Computed values

β-Si$_3$N$_4$ (0001) facet functionalized with NH$_2$ at 6.0/nm² and NH at 6.0/nm², surface N atom (bonded to 2 Si, and to Al of the adsorbate; 1.4 Å below the adsorbate-free surface's top heavy atom) beside the adsorbed product of the step N-AlMe2* + NH3 → N-AlMe(NH2)* + CH4 (earlier: AlMe3 monomer binds at N-H and loses Me as CH4), coverage 0.67 per nm² / HSE06 ΔSCF on r²SCAN+rVV10 geometries (remark: its lab check passed, but had no case like this; the product may have lower forms) / N 1s XPS binding energy referred to the vacuum level of the surface before adsorption and calibrated to a single measured peak 399.96 eV / binding energy offset of the nitrogen 1s photoemission peak from the substrate's own peak -0.48 eV
bare monoclinic HfO2(001), N atom (bonded to 2 C, and to Hf of the surface) of intact adsorbed pyridine, coverage 0.95 per nm² / r²SCAN ΔSCF on r²SCAN+rVV10 geometries (remark: its lab check passed, but had no case like this; the surface is metastable, as it has a lower form; a bond of the surface opens) / N 1s XPS binding energy referred to the vacuum level of the surface before adsorption and calibrated to a single measured peak 405.78 eV
amorphous SiO$_2$ with 4.1 OH groups/nm², N atom (in a molecule with no bond to the surface; bonded to H and 2 Si; accepting an H bond from O, donating an H bond to O) of intact adsorbed SiMe3(NHSiMe3), coverage 0.69 per nm² / PBEsol ΔSCF on r²SCAN+rVV10 geometries (remark: its lab check passed, but had no case like this; one small patch, and a learned potential made the glass; the surface is metastable, as it has a lower form) / N 1s XPS binding energy referred to the vacuum level of the surface before adsorption and calibrated to a single measured peak 403.30 eV
Mo(110) with half a monolayer of O adsorbed at three-fold hollows in a (2×1) pattern, N atom (bonded to 2 C, and to 2 Mo of the surface) of intact adsorbed imidazole, coverage 0.89 per nm² / RPBE ΔSCF on r²SCAN+rVV10 geometries (remark: its lab check passed, but had no case like this; at best metastable, as a reacted form is lower) / N 1s binding energy (referenced to the Fermi level, calibrated to one measured line) 399.69 eV